Calculated properties

formula	space group	system	method	remark	energy of substitution [eV]
AuAgIn4	P4/mmm	Li substituting for Ag, 1 in 4	SevenNet-0 (machine-learned potential)	-	-0.18
Al6ZrSc2	P6/mmm	Hf_Zr defect, 1 in 6	DFT-PBEsol	-	0.30
Zr3Ge2SiN8	Imm2	In substituting for Zr (6-fold site), 1 in 6	DFT-HSE06	-	5.99
monoclinic nickel tungstate	-	Cl_O defect (next to 1 Ni and 2 W), 1 in 16	r2SCAN+rVV10	not the ground state; doubtful: it includes the strain energy of another functional's geometry	3.33
Ga2SeTe2	Cc	P_Se defect, 1 in 6	PBEsol+D3	doubtful: it includes the strain energy of another functional's geometry	1.71
NiO (nickel(II) oxide)	R-3m	Sc_Ni defect, 1 in 14	DFT-PBEsol	-	-5.81
Ga2Ca2O5	Ima2	P_Ga defect (6-fold site), 1 in 8	DFT-r2SCAN	-	3.07
Mn2Fe4PdNi5	P2/m	Re substituting for Mn, 1 in 4	DFT-PBEsol	-	0.00